{"formula": "LaNi2Si2", "sg": "I4/mmm", "xc": "HSE06", "calculated Eg [eV]": 0.00}
{"formula": "TaNi6Cd intermetallic", "sg": "P4/mmm", "xc": "PET-OMat-S (machine-learned potential)", "remark": "without LO-TO splitting", "maximum zone-center phonon frequency (no LO-TO splitting) [cm-1]": 249}
{"formula": "ZrGaIn2 intermetallic", "sg": "I4/mmm", "xc": "HSE06", "remark": "without LO-TO splitting", "maximum zone-center phonon frequency (no LO-TO splitting) [cm-1]": 194}
{"formula": "Zr2N2Se", "sg": "P6_3/mmc", "case": "P = 12 GPa", "xc": "HISS", "remark": "without LO-TO splitting", "maximum zone-center phonon frequency (no LO-TO splitting) [cm-1]": 721}
{"formula": "MgZn2AsClI2", "sg": "Pm", "xc": "PET-MAD-S 1.6 (machine-learned potential)", "formation enthalpy [eV atom⁻¹]": -0.95}
{"formula": "Zn6SeTe5", "sg": "P-4m2", "xc": "PET-OMat-S (machine-learned potential)", "bulk elastic modulus [GPa]": 44}
{"formula": "ZrGa2 intermetallic", "sg": "Cmcm", "xc": "r2SCAN", "lowest Γ-point phonon frequency excluding acoustic modes (imaginary reported as negative) [cm-1]": 71.80}
{"formula": "ordered Mg0.5Hg0.5Se", "sg": "P3m1", "xc": "PET-MAD-S 1.6 (machine-learned potential)", "atomic volume [Å3/atom]": 28.1}
{"formula": "Ca2AsCl", "sg": "P4/mmm", "xc": "rSCAN", "direction-averaged hole mass mh (harmonic mean) [m_0]": 0.191}
{"formula": "Cs2KAsF6", "sg": "Fm-3m", "xc": "PBEsol", "remark": "without LO-TO splitting", "maximum zone-center phonon frequency (no LO-TO splitting) [cm-1]": 474}
{"formula": "Cd6STe5", "sg": "P-3m1", "xc": "PBEsol", "atomic volume [Å3/atom]": 25.7}
{"formula": "strontium cadmium oxide (Sr2CdO3)", "sg": "P-3m1", "xc": "HSE06", "calculated smallest direct gap [eV]": 3.805}
{"formula": "titanium tungsten germanide (TiWGe4)", "sg": "F222", "xc": "PET-OMAD-S (machine-learned potential)", "atomic volume [Å3/atom]": 15.1}
{"formula": "Ca2AgIn intermetallic", "sg": "P4/mmm", "xc": "PBEsol", "bulk elastic modulus [GPa]": 41}
{"formula": "SrThBr6", "sg": "R-3", "case": "+1% biaxial strain in the (0001) plane", "xc": "PBEsol", "calculated Eg [eV]": 4.05}
{"formula": "Ba2Y2AgAuSe2Te4", "sg": "Amm2", "xc": "vdW-DF3-opt1", "CBM effective mass [m_0]": 0.61}